DFT results

Ca6La5InGa18O6S36 in P1
functional: HSEsol
cell volume per atom: 21.2 A^3/atom

Mg26Cd9SnTe36 in P-4m2
functional: HSEsol
cell volume per atom: 33.5 A^3/atom